{"compound": "SnGeSi2O8", "space_group": "P1", "system": "+3% biaxial strain in the (001) plane", "method": "HSE06@PBE", "calculated band gap [eV]": 4.89}
{"compound": "orthorhombic ZnGa2S4 (zinc thiogallate)", "space_group": "No. 39", "measured": "ZnGa2S4 (thiogallate, I-4): density = 3.8 g/cm³", "method": "PBEsol", "density [g/cm³]": 3.829, "lattice constant a [Å]": 7.456, "lattice constant b [Å]": 7.447, "lattice constant c [Å]": 10.40}
{"compound": "rhombohedral vanadium manganese aluminum oxide VMn2AlO6", "space_group": "No. 146", "method": "PBE", "remark": "not the ground state", "volume [Å³/atom]": 10.0}
{"compound": "NbW2", "space_group": "I4/mmm", "method": "PBE", "elastic constant C13 [GPa]": 168.3, "elastic constant C33 [GPa]": 420.4, "elastic constant C44 [GPa]": 104.2, "Poisson's ratio (Hill average)": 0.306, "longitudinal speed of sound in a polycrystal [km/s]": 5.173, "transverse speed of sound in a polycrystal [km/s]": 2.737}
{"compound": "orthorhombic Ru-Bi compound RuBi2", "space_group": "No. 58", "method": "rev-vdW-DF2", "lowest optical phonon at the zone centre (negative if imaginary) [cm⁻¹]": 59.56}
{"compound": "rock-salt titanium nitride", "space_group": "No. 225", "system": "-1% biaxial strain in the (001) plane", "measured": "unstrained TiN (Fm-3m): density = 5.43 g/cm³ (theoretical density)", "method": "PBEsol", "density [g/cm³]": 5.611, "mean distance to the nearest neighbour [Å]": 2.082, "shortest distance from N to its first shell of neighbours [Å]": 2.082, "longest distance from N to its first shell of neighbours [Å]": 2.112, "strain normal to the (001) plane [%]": 0.413}
{"compound": "tetragonal yttrium scandium nitride YScN2", "space_group": "No. 123", "system": "-4.5% uniaxial strain along [100], other dimensions held", "method": "PET-OMat-S (machine-learned potential)", "remark": "without LO-TO splitting", "top optical phonon [cm-1]": 518}
{"compound": "Sr3CrNiO6", "space_group": "R-3c", "method": "PBE+U", "net moment [μB/atom]": 0.00}
{"compound": "beta-sodium disulfide", "space_group": "No. 194", "method": "HSE06@PBE", "calculated smallest direct gap [eV]": 2.352}
{"compound": "hexagonal As2S3Y4", "space_group": "No. 187", "method": "MACE-MPA-0+D3(BJ) (machine-learned potential)", "shear modulus (Hill average) [GPa]": 26.17, "Young's modulus (Hill average) [GPa]": 69.85, "elastic constant C11 [GPa]": 110.6, "elastic constant C12 [GPa]": 65.48, "elastic constant C13 [GPa]": 41.86, "elastic constant C33 [GPa]": 114.9}
{"compound": "Na3CoP2O8", "space_group": "C2/c", "method": "PBE+U", "volume [Å³/atom]": 11.6}
{"compound": "trigonal CMoN2Ru2", "space_group": "No. 156", "method": "PBEsol", "density of states within about 0.2 eV of the Fermi level [states/eV per atom]": 0.378}